- oxygen vacancy with incorporated hydrogen near the interface between amorphous Al$_2$O$_3$ and the amorphous InGaZnO$_4$ beneath it, 2.5 Å into the amorphous InGaZnO4 from interface 2: HSE06 (remark: one site in one model; the defect moves or rebonds away from this site; a lower state of another sort isn't counted; a lower structure may be missing; the passivant doesn't stay bonded at the defect; includes a wider rearrangement of the stack; not checked against measurements) binding energy (positive if bound) relative to interstitial H 4.7 Å into the amorphous InGaZnO$_4$, Fermi level at the VBM of amorphous InGaZnO$_4$ -0.79 eV, H binding energy relative to interstitial H 4.7 Å into a-InGaZnO$_4$, positive if bound, E$_F$ at midgap of a-InGaZnO$_4$ -0.79 eV, hydrogen binding energy with respect to interstitial H 4.7 Å into amorphous InGaZnO$_4$ (positive = bound), Fermi level at the conduction-band minimum of amorphous InGaZnO$_4$ -0.79 eV